Computed values

ScAuSi (No. 187), In incorporated on the Au sublattice, 1 in 8; PET-OMat-S (machine-learned potential); ΔE_sub: 1.78 eV
Ge5SiN8 (I-4), Al substituting for Ge (site 1 of 2), 1 in 10; DFT (PBEsol); ΔE_sub: -1.26 eV
TiMoS3Se (No. 156), Cl incorporated on the S sublattice (site 3 of 3), 1 in 12; DFT-LDA; ΔE_sub: -0.91 eV
AuBr (Fddd), Se substituting for Br, under +2% of biaxial strain in the (110) plane, 1 in 16; r2SCAN meta-GGA (remark: doubtful: it includes the strain energy of another functional's geometry); ΔE_sub: 0.89 eV
6H-SiC (P63mc), Al substituting for Si (site 1 of 3), 1 in 24; PET-OMat-S (machine-learned potential); ΔE_sub: 1.40 eV
VSe2, Al incorporated on the vanadium sublattice in a sheet, under +1.6% of biaxial strain in its plane, 1 in 12; DFT (PBEsol) (remark: not the ground state); ΔE_sub: 0.73 eV
GaSe, Pb incorporated on the Ga sublattice in a sheet, under +2% of biaxial strain in its plane, 1 in 18; MACE-MPA-0 (machine-learned potential); ΔE_sub: 1.29 eV
ordered AlP0.2As0.8 (No. 160), Cd incorporated on the Al sublattice (site 1 of 5), 1 in 15; r2SCAN meta-GGA; ΔE_sub: 1.83 eV